Computed values

TeSe₂ (space group R3̄m), Br at the Se position by HSE06 => E(+1/0) - E_VBM 0.41 eV, E_CBM - E(+1/0) 0.00 eV
stannic iodate (Sn(IO₃)₄) (space group P1̄), Cr at the Sn position by HSE06 (remark: further charges may be stable) => E(+1/0) - E_VBM 0.75 eV, E_CBM - E(+1/0) 3.46 eV, E(0/-1) - E_VBM 1.11 eV, E_CBM - E(0/-1) 3.10 eV
Mg₃ZnO₄ (space group Cm), Li at the Mg position, on the 2a site, fractional coordinates 0.25, 0, 0.92 by r²SCAN with HSE06 band edges (remark: further charges may be stable) => E(0/-1) - E_VBM 1.52 eV, E_CBM - E(0/-1) 2.80 eV
lithium ditungstate (Li₂W₂O₇) (space group P1̄), interstitial Li by DD-RSH-CAM => E(+1/0) - E_VBM 4.88 eV, E_CBM - E(+1/0) 2.00 eV
rock salt yttrium mononitride, H at an interstitial site by HSE06 => E(+1/0) - E_VBM 1.10 eV, E_CBM - E(+1/0) 0.00 eV
Cu2InBSe4 (space group I-4), Cu vacancy, site 2c at 0 0.5 0.25 by HSE06 => E(0/-1) - E_VBM 0.09 eV, E_CBM - E(0/-1) 1.63 eV
NdOCl (space group P4/nmm), O vacancy by DD-RSH-CAM (remark: further charges may be stable; 4f levels left out) => E(+2/+1) - E_VBM 3.95 eV, E_CBM - E(+2/+1) 3.29 eV, E(+1/0) - E_VBM 4.91 eV, E_CBM - E(+1/0) 2.33 eV
baddeleyite (zirconium oxide), Nb at the Zr position neighboring an O vacancy defect by HSE06 => E(+3/+2) - E_VBM 3.11 eV, E_CBM - E(+3/+2) 2.09 eV, E(+2/+1) - E_VBM 3.70 eV, E_CBM - E(+2/+1) 1.51 eV, E(+1/0) - E_VBM 3.88 eV, E_CBM - E(+1/0) 1.32 eV